With PBEsol ΔSCF on r2SCAN+rVV10 geometries, we obtain for a surface Al atom (bonded to 3 O, and to F of the adsorbate; 0.2 Å above the adsorbate-free surface's top heavy atom) beside intact adsorbed SF6 on clean (0001)-oriented α-Al$_{2}$O$_{3}$ surface (coverage 0.73 per nm²) (remark: its lab check passed, but had no case like this; its calibration, in a metal, may not carry over) an Al 2p3/2 binding energy (referenced to the vacuum level of the adsorbate-free surface, calibrated to one measured line) of 78.91 eV.
Calculations on a surface Al atom (bonded to 6 Al, and to C of the adsorbate; 0.6 Å above the adsorbate-free surface's top heavy atom) beside reacted InMe3 (split into C2H6In (on Al) and CH3 (on Al)) on adsorbate-free Al (111) facet (coverage 0.91 per nm²) with PBEsol ΔSCF on r2SCAN+rVV10 geometries (remark: its lab check passed, but had no case like this; other products may be lower) yield a BE(Al 2p3/2) relative to the Fermi edge with single-line experimental calibration of 72.61 eV and an Al 2p3/2 binding energy shift relative to the substrate peak of -0.03 eV.
Calculations on an Al atom (in C2H6Al; bonded to 2 C, and to F of the surface) of reacted AlMe3 (split into C2H6AlF (with F from the slab, with no bond to the surface) and CH3 (on Si)) on β-Si3N4(0001) with 6.0 F and 6.0 NH per nm² (coverage 0.67 per nm²) with HSE06 ΔSCF on r2SCAN+rVV10 geometries (remark: its lab check passed, but had no case like this; its calibration, in a metal, may not carry over; other products may be lower) yield an Al 2p3/2 binding energy (referenced to the vacuum level of the adsorbate-free surface, calibrated to one measured line) of 79.78 eV.
Calculations on a surface Al atom (bonded to 6 Ni and 4 Al, and to Br of the adsorbate; level with the adsorbate-free surface's top heavy atom) beside adsorbed atomic Br on clean NiAl(110) (coverage 1.08 per nm²) with PBEsol ΔSCF on r2SCAN+rVV10 geometries (remark: its lab check passed, but had no case like this; its calibration, in a metal, may not carry over) yield a BE(Al 2p3/2) relative to the Fermi edge with single-line experimental calibration of 72.84 eV.
With RPBE ΔSCF on r2SCAN+rVV10 geometries, we obtain for an Al atom (bonded to H and N, and to 2 Ru of the surface) of intact adsorbed AlH3(NMe3) on clean RuAl(110) (coverage 1.00 per nm²) (remark: its lab check passed, but had no case like this; partly dissociated, with a bond stretched by over 18%; its calibration, in a metal, may not carry over) a BE(Al 2p3/2) relative to the Fermi edge with single-line experimental calibration of 72.81 eV.
Calculations on an Al atom (in CH5AlN; bonded to N and C, and to 2 O of the surface) of the adsorbed product of the step O-AlMe2* + NH3 → O-AlMe(NH2)* + CH4 (earlier: AlMe3 monomer binds at O-H and loses Me as CH4) on (101) surface of α-cristobalite SiO$_{2}$ with a single-silanol density of 4.9 nm⁻² (coverage 0.61 per nm²) with r2SCAN ΔSCF on r2SCAN+rVV10 geometries (remark: its lab check passed, but had no case like this; its calibration, in a metal, may not carry over; the product may have lower forms) yield an Al 2p3/2 binding energy (referenced to the vacuum level of the adsorbate-free surface, calibrated to one measured line) of 79.49 eV.
With HSE06 ΔSCF on r2SCAN+rVV10 geometries, we obtain for a surface Al atom (bonded to 3 N, and to N of the adsorbate; level with the adsorbate-free surface's top heavy atom; one of 2 alike) beside intact adsorbed SiMe2(NMe2)2 on clean AlN(10-10) (coverage 1.08 per nm²) (remark: its lab check passed, but had no case like this; its calibration, in a metal, may not carry over; at best metastable, as a reacted form is lower) an Al 2p3/2 binding energy (referenced to the vacuum level of the adsorbate-free surface, calibrated to one measured line) of 77.90 eV.